Simulation summary

Formula & Symmetry & System & Functional & Remark & Result \\
\hline
H-covered Si(001)-2×1 & - & reaction Ga(CH3)3(g) + H* → Ga(CH3)2* + CH4(g) (exchange with a surface group; the two bonds swap partners) at a surface Ge atom next to Si, 2.36 nm² cell & transition-state theory on HSE06-D3(BJ)//r²SCAN+rVV10 with a ωB97M-V cluster correction & not checked against measurements & lg(k/s⁻¹) for passage over the barrier from the adsorbed state at 800 °C 6.8; lg(k/s⁻¹) for passage over the barrier from the adsorbed state at 1000 °C 7.6 \\
a-Ga$_2$O$_3$ & - & O atom (bonded to 3 Ga; 2.85 Å from the defect) at interstitial H (charge -1; as H on metal; nearest metals Ga at 1.6 Å, Ga at 1.8 Å, Ga at 2.8 Å, Ga at 2.8 Å and Ga at 3.0 Å) & LAK on r²SCAN geometries & such values missed their lab check; a learned potential made the glass; usually not the lowest form at this charge; includes a lasting rearrangement of the glass & ¹⁷O quadrupolar coupling constant C_Q 5.76 MHz \\
amorphous gallium zinc oxide with an atomic Ga:Zn ratio of 5:1 & - & Ga atom (with a share of the trapped electrons; neighbours O at 1.87, 1.88 and 1.90 Å; nearest metal Ga at 2.46 Å; 1.63 Å from the defect) at an O vacancy (charge 0; the missing O was bonded to 3 Ga; nearest metals Ga at 1.5 Å, Ga at 1.6 Å, Ga at 2.1 Å, Ga at 3.6 Å and Ga at 3.7 Å) & LAK on r²SCAN geometries & such values missed their lab check; a learned potential made the glass & nuclear quadrupole coupling constant C_Q of ⁷¹Ga 23.0 MHz; η$_Q$ 0.82 \\
OH-terminated α-cristobalite SiO$_2$(101) with 4.9 single Si-OH groups per nm² & - & band of the Si-O stretch of OH bonded to In and Si (one mode per cell) at the reacting site after the step O-H* + InMe3 → O-InMe2* + CH4, 1.6 nm² per periodic cell & rev-vdW-DF2 & such values missed their lab check in r2SCAN+rVV10; the product may have lower forms & harmonic vibrational frequency 832 cm-1 \\
Au on Si's site with added H near the HfO$_2$/SiO$_2$/Si$_{0.75}$Ge$_{0.25}$(001) interface, with Si$_{0.75}$Ge$_{0.25}$ strained to Si & - & 3.0 Å into Si$_{0.75}$Ge$_{0.25}$ from interface 1 (top (001) face of Si$_{0.75}$Ge$_{0.25}$, in contact with SiO$_2$) & HSE06 & one site in one model; not checked against measurements & H binding energy E$_b$ (free-atom reference, positive if bound, E$_F$ at the Si$_{0.75}$Ge$_{0.25}$ CBM) 1.87 eV \\
diffusion of the pair of substitutional Sn and a vacancy on Si sites along the (131) twin boundary in C54 TiSi2 & - & a, b, c in order of increasing length & RPBE & not checked against measurements & migration energy along [10$\bar{1}$] 1.46 eV; migration energy barrier for the in-plane direction perpendicular to [10$\bar{1}$] 1.89 eV; migration barrier along the easiest direction, referenced to bulk 0.63 eV; migration barrier in the easiest direction minus the bulk's, plus the segregation energy -0.69 eV \\
zinc-blende InP & F-43m & In on P's site, charge -1, spin 1/2, about Cs symmetry, nucleus: P with 4 In at 2.54 to 2.61 Å, 4.14 Å from the atom with the most spin, mean of 2 alike & HSE06 & the isotropic part lacks core polarization & isotropic ³¹P hyperfine coupling constant 71.3 MHz; ³¹P dipolar HFC A$_{dip}$ (A∥ = A$_{iso}$ + 2A_dip) 14.0 MHz \\
aqueous conversion of CH$_3$C(O)OOH + Si(OH)$_3$(Si(GeH$_3$)$_3$) into CH$_3$COOH + Si(OH)$_3$(OSi(GeH$_3$)$_3$) & - & pure water as a continuum only, non-dissociated solutes at 1 mol/L & ωB97M-V/SMD//B3LYP-D4 & checked against only a few measurements & ΔG of reaction (25 °C) -518.5 kJ/mol; electronic energy change of the reaction -524.2 kJ/mol \\
amorphous In-Ga-Zn-O (In:Ga:Zn = 3:1:2) & - & O atom (neighbours Zn at 2.04 Å (which has 5 O), In at 2.10 Å (5 O), In at 2.18 Å (5 O), In at 2.28 Å (5 O); 2.36 Å from the defect) at an O vacancy (charge +2; the missing O was bonded to 4 In; nearest metals In at 2.3 Å, In at 2.4 Å, In at 2.5 Å, In at 2.6 Å and Ga at 3.5 Å), 1 eV smearing, energy calibration from the experimental ZnO peak position & r²SCAN with a full core hole & such values missed their lab check; a learned potential made the glass & O K-edge absorption onset at a cross section of 0.25 Mb 531.47 eV; intensity-weighted mean energy of the O K-edge absorption (528–548 eV) 538.45 eV; position of the 1st of 4 absorption peaks at the O K edge 532.7 eV; O K-edge NEXAFS peak energy (2nd peak out of 4) 535.8 eV; O K-edge XANES peak position (peak 3 of 4) 538.8 eV; oxygen K-edge absorption peak energy (4th of 4 peaks) 545.8 eV \\
a-In$_2$O$_3$ & - & In atom (bonded to 5 O; 3.52 Å from the defect) at an O vacancy holding one H (charge +1; as H on metal; the missing O was bonded to 4 In; nearest metals In at 2.3 Å, In at 2.4 Å, In at 2.5 Å, In at 2.6 Å and In at 3.5 Å) & HSE06 on r²SCAN geometries & such values missed their lab check, which had only other elements; a learned potential made the glass & ¹¹⁵In NQCC (C_Q) 259 MHz \\
amorphous In-Ga-Zn-O (In:Ga:Zn = 10:1:1) & - & O atom (bonded to 3 In; 2.02 Å from the defect) at an O vacancy (charge +2; the missing O was bonded to 2 In and 1 Zn; nearest metals In at 2.4 Å, Zn at 2.5 Å, In at 2.6 Å, In at 3.3 Å and In at 3.6 Å) & HSE06 on r²SCAN geometries & such values missed their lab check; a learned potential made the glass; the structure isn't a minimum in HSE06; includes a lasting rearrangement of the glass & ¹⁷O quadrupolar coupling constant C_Q -3.59 MHz \\
HfO2 & Pca21 & Mg on Hf's site next to Si on Hf's site, charge -3, spin 1/2, about C1 symmetry, nucleus: O with 1 Si at 1.70 Å and 2 Hf at 2.08 to 2.23 Å, 1.7 Å from the atom with the most spin & r²SCAN on HSE06 geometries & the electron may be partly the host's own & Voronoi spin population of the atom 0.041 electrons \\
Si$_2$N$_2$O & Cmc2$_1$ & substitutional P impurity at the Si site (P$_\text{Si}$), spin magnetic moments of 0 and 1 μB in charge states +1 and 0, respectively & r²SCAN + one-dimensional multiphonon theory with HSE06 coupling & one charge is never the lowest (negative U); such values missed their lab check badly, and real capture can be far faster & direct multiphonon-emission cross section for valence-band hole capture at room temperature, q = 0 1.2e-19 cm² \\
amorphous indium zinc oxide with an atomic In:Zn ratio of 2:1 & - & In atom (with a share of the trapped electrons; neighbours O at 2.11, 2.12, 2.18 and 2.28 Å; nearest metal Zn at 3.07 Å; 2.79 Å from the defect) at interstitial H (charge -1; as a hydroxyl; nearest metals Zn at 2.4 Å, Zn at 2.7 Å, Zn at 2.7 Å, In at 2.8 Å and In at 2.9 Å) & LAK ΔSCF on r²SCAN geometries & not checked against measurements; a learned potential made the glass; it may ionize in a larger cell; metals trap two of the electrons, and in HSE06 such forms are almost never as stable as charge +1; includes a lasting rearrangement of the glass; without the cell's charged background, about 0.2 eV higher per unit of positive charge & ΔBE(In 3d) relative to the In mean in the defect-free film -0.31 eV \\
polar orthorhombic (Pca21) Hf$_{0.5}$Zr$_{0.5}$O$_2$ with N on 3.12% of the anion sites and F on 3.12% of the anion sites & - & unstressed, disorder represented by a single Hf$_{16}$Zr$_{16}$O$_{60}$N$_2$F$_2$ quasirandom cell & r²SCAN+rVV10 & not checked against measurements & B$_H$ 223 GPa; G$_H$ 113 GPa \\
hydroxylated m-ZrO$_2$($\bar{1}$11) (4.5 μ-OH per nm²) & - & band of the Hf-Cl stretch of Cl bonded to Hf (one mode per cell) at the reacting site after the step O-HfCl3* + H2O → O-HfCl2(OH)* + HCl (earlier: HfCl4 binds at O-H and loses Cl as HCl), 1.3 nm² per periodic cell & rev-vdW-DF2 & the product may have lower forms & average length of the bonds undergoing the stretching vibration 2.389 Å \\
homogeneous gas-phase protolytic reaction between Al(CH$_3$)ClI and HI producing AlClI$_2$ and CH$_4$ & - & - & PBE0-D3(BJ)//ωB97X-D3(BJ) & - & heat of reaction ΔH at 298 K -131.4 kJ/mol \\
gaseous SbMe(NEt2) & - & name: (diethylamido)(methyl)antimony & ωB97M-V//ωB97X-D3(BJ) & not checked against measurements & EA (adiabatic) 0.97 eV \\
the gas-phase ligand exchange TiH(N(CH3)2)2Cl + SiH4 → TiH2(N(CH3)2)2 + SiH3Cl & - & - & transition-state theory with Eckart tunneling on PW6B95-D3(BJ)//ωB97X-D3(BJ) & not checked against measurements; a lower saddle may exist; one step's saddle wasn't found in DFT & log10 of the bimolecular rate constant in cm³/(molecule·s) at 100 °C (high-pressure limit) -30.0; log10 of the bimolecular rate constant in cm³/(molecule·s) at 200 °C (high-pressure limit) -26.7; log10 of the bimolecular rate constant in cm³/(molecule·s) at 300 °C (high-pressure limit) -24.5; log10 of the bimolecular rate constant in cm³/(molecule·s) at 400 °C (high-pressure limit) -22.9 \\
bare Ge(100), with buckled dimers (p(2×2)) & - & C atom (in C6H18N3Zr; bonded to 3 H and N; C-N 1.45 Å; one of 5 alike) of the adsorbed product of the step Zr(NMe2)4 → Zr(NMe2)3* + NMe2*, coverage 0.78 per nm² & r²SCAN ΔSCF on r²SCAN+rVV10 geometries & not checked against measurements; the product may have lower forms & ΔE$_B$ C 1s relative to Zr(NMe2)4 in the gas phase, C with 3 H and N neighbours, averaged over 8 atoms 0.28 eV; initial-state part of the C 1s shift (relative to C bonded to 3 H and N in gaseous Zr(NMe2)4, a mean over 8 such atoms) 1.45 eV; core-hole screening (final-state) term of the C 1s binding energy shift w.r.t. C with 3 H and one N neighbors in gas-phase TDMAZ, a mean over 8 such atoms -1.17 eV \\
interstitially incorporated Nb in amorphous Ru$_{80}$P$_{20}$ & - & largest interstitial voids as initial sites, relaxed, arithmetic mean over sites & r²SCAN & this method missed its lab check; a learned potential made the glass; other atoms move most in some hops; single hops understate the barrier to diffusion & smallest single-jump activation barrier 1.50 eV \\
amorphous In-Ga-Zn-O (In:Ga:Zn = 2:1:1) & - & O atom (bonded to 2 In, 1 Ga and 1 Zn; 3.33 Å from the defect) at an O vacancy with one H 2.2 Å away (charge -1; as H on metal; the missing O was bonded to 1 In and 2 Ga; the metals nearest to the vacant site are Ga at 1.0 Å, Ga at 1.8 Å, In at 2.7 Å, In at 3.0 Å and Zn at 3.4 Å) & HSE06 on r²SCAN geometries & such values missed their lab check; a learned potential made the glass; metals trap two of the electrons, and in HSE06 such forms are almost never as stable as charge +1 & ¹⁷O quadrupolar coupling constant C_Q -1.87 MHz \\
MoO2Cl2 adsorbed on Si-terminated tetragonal MoSi2(112) precovered with 6.5 CH3 per nm² & - & 1.24 nm² cell & rev-vdW-DF2 & the surface itself rearranges; the layer rearranges into a higher form than its reference, and a lower one may exist; it may split as it lands; the layer has a lower arrangement that the search missed; may include a further rebuilding of the surface & q$_{ads}$ (Bader) -2.99 e; Δφ on adsorption 0.68 eV; upper end of the adsorbate's harmonic vibrational spectrum 635 cm-1 \\
anatase TiO$_2$(001) fluorinated with 4.7 terminal F nm⁻², plus 3.1 HF nm⁻² adsorbed & - & removal of one surface atom as H2O(g), 1.28 nm² slab cell & rev-vdW-DF2//r²SCAN+rVV10 & not checked against measurements; a rebuilt layer, which a real surface needn't reach; an upper bound & lowest-energy removal cost among the sites examined, any ligands taken off the surface 1.03 eV \\